Relaxed structures from a DFT study of Ru on Zn's site in MgZnO2 (Pmc21)

They can include metastable forms and reference structures, such as a clean host or a free molecule. Learned potentials proposed many of the starting structures, and made any amorphous part.

A periodic cell (Mg16O32RuZn15, charge -1, atomic moments summing to 2.8 μB), relaxed in r2SCAN with forces of up to 0.24 eV/Å left:
64
Lattice="-6.5291 5.614 5.1527 -6.5291 5.614 -5.1527 -6.5291 -5.614 5.1527" pbc="T T T"
Mg -6.57 4.513 -2.645
Mg -9.799 4.676 -2.559
O -8.208 3.687 -2.003
O -4.903 3.73 -2.009
O -9.816 6.563 -2.001
Mg -6.544 0.959 -0.032
Mg -3.287 0.955 -0.021
Zn -11.445 3.735 0.025
Zn -8.158 3.752 -0.023
Zn -4.911 3.76 -0.022
Mg -9.799 6.599 -0.039
Zn -11.416 9.365 -0.025
Mg -9.815 0.959 0.053
O -11.468 1.851 0.481
O -8.158 1.875 0.565
O -4.916 1.872 0.553
O -13.075 4.73 0.586
O -9.786 4.728 0.556
O -6.535 4.699 0.613
O -11.438 7.48 0.569
O -13.079 10.272 0.552
Zn -4.911 1.876 2.544
Mg -9.699 4.742 2.517
Mg -9.814 -0.927 2.575
Mg -6.539 -0.922 2.581
Zn -14.704 1.92 2.552
Zn -8.174 1.877 2.558
Mg -13.056 4.652 2.56
Mg -6.519 4.673 2.576
Zn -14.743 7.434 2.558
Zn -11.423 7.462 2.56
Ru -11.818 2.047 2.825
O -14.736 3.804 3.15
O -8.14 3.768 3.143
O -4.899 3.755 3.141
O -13.075 6.541 3.149
O -8.169 -1.829 3.155
O -4.913 -1.823 3.172
O -13.316 0.66 3.193
O -9.739 0.925 3.159
O -6.525 0.947 3.17
O -11.313 4.039 3.217
O -16.348 6.523 3.221
O -9.765 6.585 3.162
Zn -8.169 -1.849 5.143
Mg -13.064 0.959 5.137
Mg -9.838 0.977 5.104
Mg -6.552 0.976 5.135
Zn -8.21 3.739 5.123
Zn -14.687 3.756 5.135
Mg -6.567 -4.671 5.158
Zn -11.442 3.748 5.182
O -8.2 -3.736 5.711
O -9.814 -0.898 5.735
O -14.698 1.873 5.727
O -8.194 1.863 5.724
O -11.437 1.867 5.818
O -16.328 4.684 5.759
O -13.074 4.721 5.765
O -9.798 4.714 5.779
Mg -9.824 -0.923 7.706
Zn -14.673 1.919 7.713
Zn -11.443 1.889 7.8
O -13.09 0.919 8.334

A periodic cell (Mg16O32RuZn15, atomic moments summing to 3.7 μB), relaxed in r2SCAN with forces of up to 0.21 eV/Å left:
64
Lattice="-6.5291 5.614 5.1527 -6.5291 5.614 -5.1527 -6.5291 -5.614 5.1527" pbc="T T T"
Mg -6.561 4.624 -2.581
Mg -9.8 4.657 -2.566
O -8.181 3.732 -1.98
O -4.896 3.77 -1.987
O -9.829 6.525 -1.961
Mg -6.522 0.945 -0.004
Mg -3.27 0.945 -0.004
Mg -9.785 0.955 -0.011
Zn -11.426 3.749 0.007
Zn -8.166 3.747 0.002
Zn -4.897 3.744 0.004
Mg -13.049 6.575 0.007
Mg -9.802 6.575 0.007
Zn -11.425 9.364 0.008
O -11.426 1.865 0.503
O -8.15 1.861 0.58
O -4.896 1.86 0.584
O -13.061 4.703 0.601
O -9.79 4.703 0.6
O -6.529 4.679 0.62
O -11.426 7.487 0.602
O -13.061 10.313 0.604
Mg -9.761 -0.99 2.571
Mg -6.522 -0.957 2.587
Zn -14.793 1.909 2.554
Zn -8.059 1.908 2.554
Zn -4.897 1.87 2.572
Mg -16.329 4.657 2.589
Mg -13.062 4.667 2.569
Mg -9.789 4.667 2.569
Mg -6.522 4.657 2.589
Zn -14.687 7.475 2.59
Zn -11.426 7.487 2.585
Ru -11.427 1.637 2.751
O -8.141 -1.882 3.173
O -4.896 -1.869 3.161
O -13.285 0.86 3.241
O -9.567 0.86 3.241
O -6.494 0.912 3.192
O -4.896 3.748 3.172
O -14.694 3.765 3.171
O -11.426 3.832 3.186
O -8.157 3.765 3.171
O -16.32 6.526 3.169
O -13.054 6.538 3.182
O -9.797 6.537 3.183
Mg -6.537 -4.66 5.141
Zn -8.156 -1.867 5.155
Mg -13.097 0.942 5.216
Mg -9.755 0.941 5.217
Zn -14.685 3.748 5.16
Zn -11.426 3.749 5.157
Zn -8.167 3.748 5.16
O -8.172 -3.753 5.733
O -11.425 1.844 5.734
O -9.793 -0.935 5.773
O -14.713 1.875 5.762
O -8.139 1.875 5.761
O -16.319 4.699 5.757
O -13.06 4.695 5.769
O -9.792 4.695 5.769
Zn -14.694 1.861 7.743
Zn -11.425 1.867 7.741
O -13.059 0.912 8.321

A periodic cell (Mg16O32RuZn15, atomic moments summing to 3.7 μB), relaxed in r2SCAN with forces of up to 0.16 eV/Å left:
64
Lattice="-6.5291 5.614 5.1527 -6.5291 5.614 -5.1527 -6.5291 -5.614 5.1527" pbc="T T T"
Mg -6.532 4.662 -2.575
O -4.897 3.749 -1.988
O -8.169 3.758 -1.981
O -9.803 6.534 -1.972
Mg -9.8 0.955 -0.069
Mg -6.542 0.956 0.01
Mg -3.289 0.959 -0.004
Zn -4.903 3.747 0.001
Zn -11.445 3.836 -0.041
Zn -8.169 3.751 0.001
Mg -9.796 6.579 -0.004
Zn -11.437 9.364 0.011
O -11.488 1.905 0.367
O -8.19 1.859 0.592
O -4.916 1.865 0.59
O -13.078 4.718 0.61
O -9.799 4.706 0.603
O -6.536 4.697 0.594
O -11.426 7.482 0.592
O -13.066 10.316 0.603
Ru -11.179 1.748 2.42
Mg -9.769 -1.008 2.588
Mg -6.535 -0.949 2.573
Mg -3.26 -0.944 2.562
Zn -14.698 1.871 2.579
Zn -8.126 1.874 2.583
Zn -4.893 1.869 2.577
Mg -16.337 4.633 2.596
Mg -6.534 4.648 2.561
Mg -13.082 4.668 2.585
Mg -9.801 4.668 2.579
Zn -14.672 7.499 2.594
Zn -11.434 7.477 2.58
O -4.895 -1.84 3.138
O -16.325 6.529 3.123
O -8.139 -1.892 3.171
O -13.118 0.9 3.192
O -6.513 0.918 3.184
O -4.914 3.747 3.178
O -14.704 3.752 3.176
O -11.444 3.832 3.192
O -8.166 3.75 3.162
O -13.063 6.539 3.197
O -9.798 6.542 3.179
O -9.613 0.8 3.359
Mg -6.598 -4.677 5.109
Mg -13.061 0.967 5.148
Zn -8.168 -1.871 5.158
Mg -6.534 0.973 5.153
Zn -14.695 3.75 5.158
Zn -11.438 3.747 5.157
Zn -8.17 3.749 5.153
Mg -9.774 0.939 5.299
O -8.189 -3.753 5.741
O -14.699 1.87 5.735
O -9.797 4.702 5.748
O -9.801 -0.954 5.793
O -11.43 1.866 5.754
O -8.141 1.886 5.771
O -16.332 4.719 5.764
O -13.075 4.703 5.763
Zn -14.697 1.856 7.716
Zn -11.457 1.884 7.747
O -13.077 0.898 8.304

A periodic cell (Mg16O32RuZn15, charge -1, atomic moments summing to 2.8 μB), relaxed in r2SCAN with forces of up to 0.23 eV/Å left:
64
Lattice="-6.5291 5.614 5.1527 -6.5291 5.614 -5.1527 -6.5291 -5.614 5.1527" pbc="T T T"
Mg -6.528 4.68 -2.57
O -4.913 3.714 -2.002
O -8.173 3.775 -1.99
O -9.821 6.548 -1.977
Mg -9.78 0.94 0.007
Mg -6.529 0.944 -0.012
Mg -3.273 0.945 -0.024
Zn -11.425 3.732 0.026
Zn -4.899 3.75 -0.013
Zn -8.169 3.755 -0.001
Mg -9.793 6.582 -0.012
Zn -11.451 9.358 -0.017
Mg -13.057 0.952 0.058
O -11.407 1.849 0.487
O -8.145 1.868 0.563
O -4.899 1.86 0.561
O -13.087 4.716 0.562
O -9.794 4.721 0.591
O -6.524 4.709 0.588
O -11.436 7.473 0.575
O -13.07 10.291 0.613
Mg -9.774 -1.114 2.519
Mg -13.173 4.727 2.523
Mg -6.547 -0.948 2.601
Mg -3.276 -0.934 2.584
Zn -14.702 1.87 2.566
Zn -8.172 1.907 2.557
Zn -4.905 1.867 2.551
Mg -9.82 4.629 2.566
Mg -6.52 4.679 2.559
Zn -11.451 7.444 2.564
Zn -14.727 7.52 2.575
Ru -11.041 2.019 2.821
O -8.137 -1.944 3.155
O -4.902 -1.835 3.173
O -9.548 0.642 3.215
O -13.139 0.916 3.169
O -6.528 0.939 3.16
O -4.916 3.745 3.15
O -14.735 3.759 3.153
O -8.135 3.791 3.157
O -11.563 4.013 3.22
O -16.317 6.524 3.184
O -9.802 6.52 3.157
O -13.108 6.57 3.171
Zn -8.184 -1.878 5.135
Mg -13.037 0.971 5.111
Mg -6.544 0.973 5.121
Zn -14.667 3.734 5.134
Zn -8.18 3.747 5.141
Mg -9.8 0.946 5.156
Zn -11.44 3.738 5.183
O -8.187 -3.754 5.726
O -14.682 1.854 5.733
O -8.169 1.866 5.741
O -16.323 4.658 5.717
O -9.804 -0.929 5.775
O -11.432 1.856 5.817
O -13.078 4.705 5.787
O -9.801 4.704 5.767
Mg -9.827 -0.952 7.737
Zn -14.666 1.802 7.721
Zn -11.438 1.877 7.799
O -13.056 0.896 8.379

A periodic cell (Mg16O32RuZn15, charge -1, atomic moments summing to 2.8 μB), relaxed in r2SCAN with forces of up to 0.19 eV/Å left:
64
Lattice="-6.5291 5.614 5.1527 -6.5291 5.614 -5.1527 -6.5291 -5.614 5.1527" pbc="T T T"
Mg -9.797 4.67 -2.563
Mg -6.536 4.662 -2.568
O -8.173 3.746 -1.989
O -4.9 3.73 -1.993
O -9.832 6.536 -1.959
Mg -9.773 0.944 0.025
Mg -6.517 0.943 -0.018
Mg -3.268 0.944 -0.018
Mg -13.053 0.957 0.049
Zn -11.428 3.739 0.023
Zn -8.165 3.755 -0.006
Zn -4.899 3.753 -0.005
Mg -9.792 6.575 0.006
Zn -11.436 9.362 0
O -11.404 1.859 0.457
O -8.13 1.871 0.562
O -4.893 1.861 0.57
O -13.075 4.711 0.591
O -9.79 4.708 0.608
O -6.528 4.691 0.618
O -11.431 7.477 0.588
O -13.067 10.296 0.612
Zn -8.079 1.9 2.545
Mg -9.764 -1.044 2.554
Mg -6.535 -0.951 2.598
Zn -14.762 1.9 2.56
Zn -4.891 1.872 2.561
Mg -9.817 4.642 2.578
Mg -13.109 4.688 2.558
Mg -6.533 4.665 2.586
Zn -14.712 7.489 2.578
Zn -11.432 7.462 2.574
Ru -11.297 1.726 2.82
O -8.133 -1.922 3.169
O -4.897 -1.842 3.173
O -9.442 0.726 3.212
O -13.307 0.856 3.234
O -6.48 0.923 3.185
O -14.723 3.774 3.165
O -8.162 3.765 3.167
O -4.908 3.751 3.162
O -11.49 3.937 3.229
O -16.309 6.523 3.2
O -9.795 6.525 3.169
O -13.078 6.553 3.169
Zn -8.171 -1.864 5.147
Mg -9.804 0.954 5.129
Mg -6.538 0.966 5.146
Mg -13.053 0.955 5.159
Zn -14.675 3.735 5.153
Zn -11.435 3.736 5.171
Zn -8.175 3.745 5.159
O -8.184 -3.747 5.728
O -8.169 1.866 5.747
O -16.319 4.667 5.742
O -9.802 -0.921 5.77
O -14.692 1.861 5.76
O -11.432 1.862 5.816
O -13.075 4.706 5.784
O -9.792 4.704 5.774
Mg -9.817 -0.939 7.736
Zn -14.668 1.826 7.742
Zn -11.428 1.869 7.803
O -13.06 0.893 8.373

A periodic cell (Mg40O80RuZn39, atomic moments summing to 3.7 μB), relaxed in r2SCAN:
160
Lattice="13.0582 0 0 6.5291 5.614 -10.3053 6.5291 11.228 5.1527" pbc="T T T"
Mg 6.531 4.638 -7.737
Mg 9.821 4.558 -7.745
Mg 13.064 4.647 -7.723
Mg 16.331 4.66 -7.726
Zn 11.469 7.484 -7.737
Zn 14.696 7.486 -7.733
Zn 17.95 7.489 -7.735
Mg 9.809 10.329 -7.735
Mg 13.049 10.272 -7.723
Mg 16.303 10.273 -7.732
Mg 19.523 10.339 -7.747
Ru 8.35 7.574 -7.562
O 9.958 6.371 -7.056
O 6.45 6.482 -7.114
O 13.079 6.524 -7.124
O 16.315 6.534 -7.129
O 11.409 9.363 -7.136
O 14.678 9.367 -7.139
O 17.937 9.378 -7.14
O 21.175 9.577 -7.093
O 13.053 12.143 -7.123
O 16.311 12.144 -7.127
O 19.561 12.189 -7.119
O 22.86 12.183 -7.117
Zn 4.911 3.751 -5.159
Mg 6.532 6.564 -5.159
Mg 13.071 6.567 -5.154
Mg 16.334 6.574 -5.159
Mg 16.319 12.182 -5.153
Zn 14.686 14.971 -5.158
Zn 17.957 14.967 -5.157
Zn 8.167 3.738 -5.147
Zn 11.438 3.731 -5.144
Zn 14.705 3.75 -5.149
Mg 9.834 6.528 -5.088
Zn 8.153 9.388 -5.094
Zn 11.419 9.357 -5.141
Zn 14.685 9.357 -5.147
Zn 17.948 9.36 -5.148
Mg 13.057 12.184 -5.149
Mg 19.584 12.188 -5.148
Mg 22.853 12.193 -5.145
Zn 21.217 14.97 -5.144
Zn 24.48 14.971 -5.147
O 13.064 4.697 -4.551
O 16.338 4.703 -4.554
O 8.184 7.475 -4.578
O 11.446 7.479 -4.551
O 14.701 7.476 -4.567
O 17.965 7.481 -4.561
O 11.429 13.088 -4.557
O 14.69 13.088 -4.562
O 17.949 13.086 -4.561
O 21.217 13.086 -4.555
O 13.059 15.916 -4.555
O 16.323 15.917 -4.555
O 6.543 4.695 -4.542
O 9.802 4.662 -4.516
O 9.798 10.318 -4.533
O 13.053 10.309 -4.549
O 16.316 10.31 -4.546
O 19.571 10.318 -4.527
O 19.583 15.921 -4.545
O 22.85 15.923 -4.547
Zn 4.905 1.874 -2.577
Zn 8.164 1.866 -2.57
Zn 11.432 1.863 -2.563
Zn 14.691 1.875 -2.551
Mg 9.796 4.637 -2.553
Mg 6.531 4.655 -2.573
Mg 13.06 4.659 -2.579
Mg 16.328 4.664 -2.583
Zn 8.158 7.478 -2.575
Zn 11.433 7.488 -2.564
Zn 14.691 7.482 -2.582
Zn 17.956 7.486 -2.577
Mg 9.798 10.275 -2.56
Mg 13.059 10.264 -2.576
Mg 16.322 10.263 -2.573
Mg 19.585 10.267 -2.557
Zn 11.431 13.086 -2.566
Zn 14.691 13.072 -2.571
Zn 17.973 13.057 -2.571
Zn 21.228 13.096 -2.562
O 8.157 3.747 -1.979
O 11.435 3.749 -1.982
O 4.898 3.756 -1.986
O 14.696 3.769 -1.998
O 6.53 6.529 -1.974
O 9.795 6.524 -1.985
O 13.062 6.532 -1.976
O 16.325 6.536 -1.977
O 8.164 9.357 -1.992
O 11.428 9.366 -1.982
O 14.69 9.361 -1.986
O 17.953 9.363 -1.979
O 9.797 12.142 -1.959
O 13.061 12.131 -1.969
O 16.327 12.132 -1.967
O 19.605 12.131 -1.956
O 17.986 14.928 -1.98
O 11.427 14.965 -1.991
O 14.693 14.956 -1.986
O 21.23 14.979 -1.985
Mg 6.535 0.949 -0.002
Mg 3.274 0.95 -0.017
Mg 9.794 0.954 0.003
Mg 13.06 0.955 0.015
Zn 4.893 3.747 0.001
Zn 8.159 3.745 0.006
Zn 11.432 3.745 0.003
Zn 14.697 3.754 -0.005
Mg 6.527 6.565 -0.001
Mg 9.794 6.568 -0.008
Mg 13.062 6.58 -0.008
Mg 16.324 6.583 -0.007
Zn 8.166 9.355 0.005
Zn 11.431 9.36 0.007
Zn 14.696 9.36 0.006
Zn 17.96 9.359 0.011
Mg 9.798 12.19 0.014
Mg 13.062 12.181 0.003
Mg 16.329 12.179 0.008
Mg 19.599 12.184 0.015
O 1.643 1.868 0.503
O 4.905 1.859 0.587
O 8.161 1.862 0.585
O 11.422 1.866 0.582
O 3.269 4.715 0.604
O 6.526 4.695 0.611
O 9.793 4.698 0.6
O 13.058 4.71 0.596
O 8.161 7.469 0.582
O 11.423 7.475 0.582
O 14.691 7.478 0.592
O 17.959 7.475 0.59
O 9.796 10.31 0.599
O 13.062 10.308 0.606
O 16.326 10.307 0.61
O 19.595 10.306 0.607
O 11.436 13.095 0.587
O 14.694 13.082 0.592
O 17.961 13.078 0.599
O 21.226 13.097 0.603
Zn 4.906 7.501 2.581
Zn 8.151 7.481 2.572
Zn 11.401 7.499 2.574
Zn 14.682 7.492 2.584
Mg 6.531 10.276 2.581
Mg 9.79 10.274 2.57
Mg 13.057 10.273 2.578
Mg 16.322 10.273 2.582
O 8.162 9.362 3.158
O 11.42 9.376 3.161
O 14.688 9.374 3.172
O 17.958 9.376 3.168
O 9.806 12.143 3.165
O 13.06 12.144 3.181
O 16.322 12.144 3.184
O 19.588 12.141 3.185

A periodic cell (Mg40O80RuZn39, charge +2), relaxed in r2SCAN with forces of up to 0.14 eV/Å left:
160
Lattice="13.0582 0 0 6.5291 5.614 -10.3053 6.5291 11.228 5.1527" pbc="T T T"
O 8.16 7.47 -9.445
Mg 6.516 4.563 -7.768
Mg 9.806 4.562 -7.767
Zn 11.556 7.539 -7.776
Zn 17.827 7.534 -7.776
Mg 9.849 10.323 -7.758
Mg 19.529 10.322 -7.76
Mg 13.064 4.642 -7.73
Mg 16.314 4.644 -7.729
Zn 14.687 7.481 -7.723
Mg 13.07 10.287 -7.727
Mg 16.309 10.284 -7.725
Ru 8.163 7.457 -7.355
O 6.525 6.524 -7.152
O 9.798 6.525 -7.153
O 21.218 9.342 -7.176
O 13.055 6.515 -7.106
O 16.322 6.517 -7.105
O 11.421 9.367 -7.139
O 14.688 9.358 -7.139
O 17.959 9.364 -7.14
O 13.058 12.156 -7.138
O 16.314 12.154 -7.138
O 19.586 12.15 -7.118
O 22.843 12.151 -7.117
Mg 13.064 12.199 -5.159
Mg 16.315 12.198 -5.157
Zn 14.69 14.962 -5.184
Zn 17.955 14.981 -5.169
Zn 24.475 14.983 -5.168
Zn 4.874 3.724 -5.127
Zn 8.158 3.721 -5.142
Zn 11.446 3.722 -5.126
Zn 14.686 3.739 -5.147
Mg 6.463 6.525 -5.097
Mg 9.858 6.526 -5.099
Mg 13.075 6.555 -5.128
Mg 16.303 6.557 -5.127
O 8.161 7.482 -5.097
Zn 11.452 9.366 -5.14
Zn 14.688 9.367 -5.142
Zn 17.934 9.365 -5.141
Mg 19.576 12.215 -5.145
Mg 22.862 12.215 -5.144
Zn 21.215 14.979 -5.146
Zn 8.164 9.446 -5.038
O 9.794 4.676 -4.55
O 11.442 7.481 -4.57
O 14.688 7.487 -4.561
O 17.938 7.481 -4.568
O 9.811 10.325 -4.554
O 19.573 10.325 -4.554
O 11.437 13.107 -4.558
O 14.69 13.101 -4.554
O 17.943 13.106 -4.558
O 21.219 13.093 -4.56
O 13.064 15.923 -4.556
O 16.314 15.925 -4.554
O 6.526 4.677 -4.548
O 13.063 4.689 -4.526
O 16.314 4.689 -4.528
O 13.06 10.326 -4.546
O 16.322 10.324 -4.548
O 19.579 15.928 -4.544
O 22.853 15.928 -4.543
Zn 4.883 1.856 -2.556
Zn 8.163 1.86 -2.57
Zn 11.439 1.854 -2.56
Zn 14.694 1.863 -2.582
Mg 6.524 4.622 -2.578
Mg 9.798 4.622 -2.581
Mg 13.072 4.638 -2.555
Mg 16.307 4.641 -2.557
Zn 11.466 7.494 -2.572
Zn 14.688 7.492 -2.572
Zn 17.92 7.495 -2.57
Mg 9.819 10.291 -2.571
Mg 13.066 10.286 -2.567
Mg 16.317 10.285 -2.569
Mg 19.566 10.291 -2.572
Zn 11.431 13.097 -2.568
Zn 14.696 13.085 -2.566
Zn 17.963 13.095 -2.568
Zn 21.226 13.102 -2.57
Zn 8.165 7.48 -2.391
O 8.163 9.366 -2.051
O 4.889 3.747 -1.983
O 8.161 3.748 -1.982
O 11.431 3.745 -1.985
O 6.534 6.526 -2.032
O 9.794 6.525 -2.032
O 13.064 6.518 -1.975
O 16.317 6.521 -1.977
O 11.432 9.365 -1.992
O 14.691 9.368 -1.988
O 17.952 9.366 -1.992
O 9.798 12.152 -1.97
O 13.059 12.157 -1.961
O 16.33 12.156 -1.962
O 19.594 12.151 -1.97
O 11.415 14.986 -1.966
O 14.69 14.994 -1.981
O 17.964 14.984 -1.965
O 21.219 14.979 -1.977
O 14.69 3.722 -1.922
Mg 6.536 0.947 -0.014
Mg 9.787 0.946 -0.013
Mg 13.073 0.959 0.05
Zn 4.9 3.749 -0.008
Zn 8.164 3.74 0.005
Zn 11.422 3.746 -0.011
Mg 6.514 6.556 -0.016
Mg 9.811 6.555 -0.016
Mg 13.067 6.574 -0.007
Mg 16.313 6.575 -0.008
Zn 8.165 9.375 0.003
Zn 11.434 9.359 0.008
Zn 14.694 9.36 0.004
Zn 17.953 9.358 0.008
Mg 9.796 12.186 0
Mg 13.057 12.18 0.013
Mg 16.327 12.18 0.012
Mg 19.591 12.184 -0.001
Mg 3.25 0.961 0.052
Zn 14.689 3.725 0.051
O 8.163 7.469 0.521
O 4.899 1.86 0.589
O 8.162 1.857 0.6
O 11.425 1.859 0.589
O 3.263 4.694 0.602
O 6.527 4.694 0.603
O 9.798 4.694 0.604
O 13.057 4.693 0.601
O 11.428 7.466 0.576
O 14.69 7.473 0.593
O 17.954 7.466 0.576
O 9.791 10.31 0.596
O 13.06 10.305 0.603
O 16.326 10.306 0.603
O 19.594 10.309 0.596
O 11.422 13.078 0.608
O 14.693 13.082 0.596
O 17.964 13.076 0.606
O 21.221 13.085 0.596
Zn 8.156 7.488 2.535
Zn 4.897 7.497 2.57
Zn 11.414 7.495 2.569
Zn 14.684 7.502 2.578
Mg 6.53 10.289 2.58
Mg 9.791 10.288 2.58
Mg 13.06 10.274 2.573
Mg 16.318 10.273 2.573
O 8.161 9.362 3.138
O 11.422 9.372 3.153
O 14.689 9.372 3.171
O 17.956 9.373 3.154
O 13.054 12.145 3.177
O 16.327 12.144 3.178
O 9.775 12.152 3.235
O 19.607 12.154 3.233

A periodic cell (Mg40O80RuZn39, charge +1, atomic moments summing to 0.9 μB), relaxed in r2SCAN:
160
Lattice="13.0582 0 0 6.5291 5.614 -10.3053 6.5291 11.228 5.1527" pbc="T T T"
Mg 9.79 4.55 -7.758
Mg 6.532 4.553 -7.758
Mg 9.839 10.359 -7.755
Mg 19.536 10.357 -7.756
Mg 13.053 4.646 -7.72
Mg 16.326 4.647 -7.719
Zn 11.451 7.485 -7.737
Zn 14.687 7.47 -7.714
Zn 17.928 7.483 -7.733
Mg 13.06 10.263 -7.73
Mg 16.319 10.263 -7.728
Ru 8.163 7.552 -7.359
O 6.51 6.424 -7.142
O 9.816 6.419 -7.142
O 13.045 6.522 -7.111
O 16.332 6.522 -7.109
O 11.404 9.358 -7.143
O 14.689 9.355 -7.139
O 17.972 9.356 -7.141
O 21.216 9.547 -7.146
O 13.061 12.136 -7.132
O 16.317 12.137 -7.133
O 19.568 12.192 -7.116
O 22.867 12.194 -7.116
Mg 13.057 12.179 -5.156
Mg 16.323 12.179 -5.156
Zn 14.691 14.942 -5.18
Zn 17.953 14.979 -5.162
Zn 24.48 14.979 -5.16
Zn 4.881 3.724 -5.127
Zn 8.159 3.712 -5.143
Zn 11.436 3.723 -5.126
Zn 14.688 3.743 -5.142
Mg 6.486 6.513 -5.147
Mg 9.836 6.511 -5.148
Mg 13.063 6.557 -5.138
Mg 16.314 6.559 -5.135
Zn 11.425 9.357 -5.147
Zn 14.686 9.355 -5.147
Zn 17.946 9.357 -5.145
Zn 8.157 9.483 -5.097
Mg 19.577 12.218 -5.147
Mg 22.861 12.219 -5.147
Zn 21.217 14.978 -5.143
O 8.162 7.51 -4.995
O 11.423 7.47 -4.575
O 14.688 7.472 -4.564
O 17.957 7.47 -4.573
O 11.439 13.1 -4.554
O 14.69 13.073 -4.561
O 17.942 13.101 -4.555
O 21.219 13.095 -4.553
O 13.072 15.907 -4.557
O 16.307 15.908 -4.557
O 6.531 4.668 -4.539
O 9.788 4.667 -4.537
O 13.059 4.69 -4.526
O 16.317 4.69 -4.526
O 9.815 10.34 -4.537
O 13.053 10.305 -4.548
O 16.32 10.305 -4.548
O 19.558 10.34 -4.536
O 19.581 15.923 -4.538
O 22.855 15.923 -4.537
Zn 8.163 1.855 -2.559
Zn 14.692 1.876 -2.562
Mg 6.53 4.627 -2.574
Mg 9.792 4.628 -2.574
Mg 13.063 4.648 -2.552
Mg 16.316 4.65 -2.552
Zn 11.441 7.491 -2.585
Zn 14.687 7.489 -2.578
Zn 17.939 7.491 -2.581
Mg 9.809 10.289 -2.565
Mg 13.058 10.264 -2.571
Mg 16.323 10.265 -2.571
Mg 19.573 10.29 -2.565
Zn 14.692 13.046 -2.571
Zn 11.428 13.081 -2.565
Zn 17.96 13.082 -2.567
Zn 21.225 13.103 -2.564
Zn 4.883 1.856 -2.54
Zn 11.441 1.857 -2.542
Zn 8.159 7.486 -2.502
O 4.895 3.749 -1.98
O 8.161 3.742 -1.976
O 11.426 3.749 -1.978
O 6.543 6.53 -2.026
O 9.779 6.531 -2.027
O 13.055 6.531 -1.982
O 16.322 6.533 -1.981
O 8.162 9.357 -2.033
O 11.422 9.36 -1.985
O 14.691 9.363 -1.984
O 17.96 9.361 -1.984
O 9.792 12.147 -1.958
O 13.052 12.129 -1.957
O 16.333 12.131 -1.958
O 19.595 12.148 -1.959
O 14.69 14.929 -1.976
O 11.419 14.961 -1.965
O 17.961 14.96 -1.965
O 21.219 14.985 -1.977
O 14.69 3.743 -1.929
Mg 6.528 0.951 0.009
Mg 9.797 0.951 0.01
Zn 4.902 3.747 0.001
Zn 8.167 3.734 0.01
Zn 11.427 3.744 0.003
Mg 6.524 6.559 -0.018
Mg 9.802 6.56 -0.019
Mg 13.06 6.587 -0.013
Mg 16.323 6.589 -0.011
Zn 8.166 9.365 0.008
Zn 11.426 9.362 0.011
Zn 14.695 9.362 0.009
Zn 17.962 9.362 0.012
Mg 9.791 12.19 0.011
Mg 13.053 12.176 0.018
Mg 16.33 12.176 0.017
Mg 19.594 12.19 0.009
Mg 3.24 0.962 0.084
Mg 13.086 0.961 0.085
Zn 14.692 3.75 0.061
O 8.163 7.468 0.543
O 4.895 1.865 0.602
O 8.163 1.853 0.604
O 11.431 1.862 0.605
O 3.277 4.716 0.596
O 6.534 4.695 0.6
O 9.796 4.697 0.601
O 13.049 4.715 0.596
O 11.419 7.473 0.574
O 14.691 7.476 0.592
O 17.965 7.473 0.576
O 9.789 10.316 0.609
O 13.058 10.303 0.61
O 16.329 10.303 0.61
O 19.599 10.316 0.609
O 11.421 13.077 0.62
O 14.692 13.069 0.605
O 17.964 13.075 0.619
O 21.221 13.093 0.61
O 1.634 1.899 0.838
Zn 8.159 7.472 2.55
Zn 4.92 7.506 2.57
Zn 11.401 7.505 2.567
Zn 14.687 7.504 2.583
Mg 6.538 10.294 2.594
Mg 9.785 10.293 2.594
Mg 13.057 10.273 2.582
Mg 16.324 10.273 2.582
O 8.162 9.351 3.144
O 11.416 9.379 3.159
O 14.69 9.38 3.176
O 17.965 9.381 3.161
O 13.053 12.143 3.194
O 16.329 12.143 3.194
O 9.769 12.157 3.253
O 19.613 12.159 3.253
